First-principles data

## In2AlGa3P4Sb2 (Cm, No. 8)
OFR2 results
remark: doubtful: it includes the strain energy of another functional's geometry
mixing energy relative to InGa2P2Sb and InAl2P2Sb in the Cm structure: 11.58 meV per atom